Computed values

With Boltzmann equation in the hybrid HSE06, we obtain for Ti2VO5 (C2/c) a κ_C/(κ_P + κ_C) at 300 K (phonon BTE, HSE06) of 7.08 % and a mean relative phonon linewidth at 300 K (HSE06) of 2.2 %.
Calculations on Mg4HgS5 (magnesium mercury sulfide) (R3m, No. 160) with G0W0 from r2SCAN (with r2SCAN's spin-orbit coupling added) yield a theoretical direct QP gap (G₀W₀+SOC) of 2.70 eV and a theoretical offset of the smallest direct gap above the band gap in G0W0 with SOC of 0.00 eV.
Calculations on InSn2S4 (indium tin sulfide) (Cmmm, No. 65) with r2SCAN+rVV10 yield a mean atomic volume of 23.8 Å³ per atom.
Calculations on cubic Laves phase Co2Lu (Fd-3m, No. 227) with phonons alone in PBEsol, with the spins held in order, at 300 K yield a phonon-limited electron mean free path at 300 K of 9.4 nm and a phonon contribution to the electrical resistivity at 300 K of 26.97 μΩ·cm.
Calculations on the (110) surface plane of Hf3Zr2Si4 (hafnium zirconium silicide) (P21/c, No. 14) with r2SCAN yield a surface formation energy of 2.10 J/m².
Calculations on GaCr4S8 (gallium chromium sulfide) (F-43m, No. 216) with r2SCAN yield a largest atom-resolved magnetic moment of 2.64 Bohr magnetons, a μ_0M of 0.53 T, a modulus of the electron spin polarization P(E_F) of 100 % and a min(E_non-FM) − E_FM of 15 meV per magnetic atom.
With HSE06, we obtain for zircon LuO4V an a-axis lattice thermal conductivity at 300 K (BTE, HSE06) of 5.97 W/(m·K), a bb component of the lattice thermal conductivity tensor at 300 K (BTE with HSE06 force constants) of 5.97 W/(m·K), a lattice thermal conductivity along the c axis at 300 K (BTE, HSE06) of 7.39 W/(m·K), a MFP below which phonons contribute 50% of κ_lat at 300 K (HSE06, BTE) of 26.5 nm, a directionally averaged lattice thermal conductivity κ_L of the isotopically pure crystal at 300 K from the HSE06 phonon BTE of 6.45 W/(m·K) and a proportion of heat-carrying phonon scattering due to 4-phonon interactions at 300 K (Peierls-Boltzmann equation, HSE06 hybrid functional) of 7.0 %. Experimentally, LuO4V (I41/amd) has a thermal conductivity of 9.77 W/(m K) (zircon type, along c) and a thermal conductivity of 8 W/(m K) (single crystal, along c, undoped, approximate literature average).
With r2SCAN+rVV10, we obtain for the (011) surface of CsNdHgTe3 (Cmcm) a surface formation energy of 0.38 J/m².
Calculations on HfZr2N4 (hafnium zirconium nitride) (Pnma, No. 62) with r2SCAN yield a bulk modulus of 223 GPa.
Calculations on Li8SrAl4 (I4/mmm) with r2SCAN yield a mean atomic volume of 19.8 Å³ per atom.
With r2SCAN, we obtain for FNaO6SrTa2 (Imma, No. 74) a mean atomic volume of 13.2 Å³ per atom.
Calculations on CuTl2P (copper thallium phosphide) (R3m, No. 160) with optB86b-vdW yield a net magnetic moment μ of 0.00 μ_B/atom.